First-principles data

We ran r²SCAN molecular dynamics on the recoil ejection of CuI from the surface of initially bare Cu(111), then modified (added I: 4.6 per nm²) (kick along the outward normal to the group CuI as a whole with ligands that it shared with its neighbours, which has 9 Cu-Cu and 2 I-Cu bonds to the surface and whose Cu lies 2.22 Å below the highest atom, 0.66 nm² cell at 0 K, one trajectory after a recoil of 6.109 eV) and found that its magnetic moment within the CuI's atomic spheres (at 22.85 fs) is 0.00 μB, its magnetic moment within the CuI's atomic spheres (at 46 fs) is 0.00 μB, its magnetic moment within the CuI's atomic spheres (at 65.97 fs) is 0.00 μB, its magnetic moment within the CuI's atomic spheres (at 91.13 fs) is 0.00 μB, its magnetic moment within the CuI's atomic spheres (at 124.14 fs) is 0.00 μB and its magnetic moment within the CuI's atomic spheres (at 150.96 fs) is 0.00 μB.